* monoclinic SnGe2Si3N8 (Pm, No. 6), substitutional C on the N site (C(N)) (site 2 of 8), C doping level: 6.25%: HSE06@PBE (remark: doubtful) theoretical largest energy gap near the Fermi level 2.032 eV
* sphalerite-type cadmium(II) telluride, substitutional Sb on the Te site (Sb(Te)), 1 out of 16: DFT-PBE theoretical largest energy gap near the Fermi level 0.525 eV, theoretical occupied-unoccupied gap 0.000 eV [measured: undoped CdTe (sphalerite, F-43m): band gap 1.5 eV (at Γ)]